Simulation summary

crystal	symmetry	system	functional	remark	result
Na3Sb	P63/mmc	on the lattice of Na3As	SevenNet-l3i5 (machine-learned potential)	without LO-TO splitting	maximum zone-center phonon frequency (no LO-TO splitting) 233 cm-1
Ti-Mo-Ni compound TiMo$_2$Ni$_9$	R3m	under uniaxial strain of +1% in the [0001] direction, other dimensions fixed	LDA	-	DOS within ~0.4 eV of E$_F$ 0.864 states/eV per atom